[r2SCAN on HSE06 geometries] wurtzite AlN, titanium–hydrogen complex (Ti_Al–Hᵢ), charge -1, spin 1/2, about Cs symmetry, nucleus: Al with 4 N at 1.85 to 1.91 Å, 3.22 Å from the atom with the most spin (remark: the isotropic part lacks core polarization): isotropic ²⁷Al HFCC = 11.8 MHz, b(²⁷Al) = (A_∥ − A_iso)/2 = 1.07 MHz
[DFT-HSE06] alpha-Al2O3 (R-3c), Pb on Al's site, charge 0, spin 1/2, about C3 symmetry, nucleus: Al with 6 O at 1.81 to 1.99 Å, 3.17 Å from the atom with the most spin, mean of 3 alike (remark: the isotropic part lacks core polarization): isotropic ²⁷Al HFCC = -4.82 MHz, b(²⁷Al) = (A_∥ − A_iso)/2 = 0.38 MHz